amorphous HfO2 with 6.7 OH per nm², reaction O-H* + InMe3 → O-InMe2* + CH4 (InMe3 = trimethylindium) at a full inhibitor layer of (dimethylamino)trimethylsilane (bound by SiMe3(NMe2) + H* → SiC3H9* + C2H7N; 2.5 per nm²), 1.19 nm² cell, gas at 10 Pa by transition-state theory on rev-vdW-DF2//r2SCAN+rVV10 (remark: not checked against measurements; one patch of a glass that a learned potential made; with estimated vibrations) => log10 of the net rate per site in s⁻¹ at 150 °C, ignoring competing reactions -5.2, log10 of the net rate per site in s⁻¹ at 250 °C, ignoring competing reactions -4.9, log10 of the net rate per site in s⁻¹ at 350 °C, ignoring competing reactions -4.7
bare W(110), reaction MoCl5 → MoCl4* + Cl* at a full inhibitor layer of (3-aminopropyl)triethoxysilane (bound by APTES → SiC7H18NO2* + C2H5O*; 1.3 per nm²), 1.48 nm² cell, gas at 10 Pa by transition-state theory on optB88-vdW//r2SCAN+rVV10 (remark: not checked against measurements; from a constrained structure, not a true saddle; other bonds change too; the adsorbed precursor is ionized, so this holds only at about one per cell; the reference layer relaxed to a lower form; with estimated vibrations) => log10 of the net rate per site in s⁻¹ at 250 °C, ignoring competing reactions 4.1, log10 of the net rate per site in s⁻¹ at 400 °C, ignoring competing reactions 4.1, log10 of the net rate per site in s⁻¹ at 550 °C, ignoring competing reactions 4.0
clean ruthenium (0001) surface, tricarbonyl(trimethylenemethane)ruthenium adsorbed on a full inhibitor layer of (3-aminopropyl)triethoxysilane (bound by APTES → SiC9H22NO3* + ½ H2; 1.3 per nm²), cell footprint 1.57 nm², gas pressure set to 10 Pa by transition-state theory on r2SCAN+rVV10 (remark: not checked against measurements; it binds more strongly between the inhibitors; with estimated vibrations) => log10 θ$_{mol}$,eq (fractional, non-reactive) at 250 °C -8.6
TiN (100), bare, tricarbonyl(trimethylenemethane)ruthenium adsorbed on a full inhibitor layer of pinacolborane (bound by HBpin → HBpin*; 2.2 per nm²), cell footprint 1.78 nm², gas pressure set to 10 Pa by transition-state theory on r2SCAN+rVV10 (remark: not checked against measurements; with estimated vibrations) => log10 θ$_{mol}$,eq (fractional, non-reactive) at 250 °C -10.5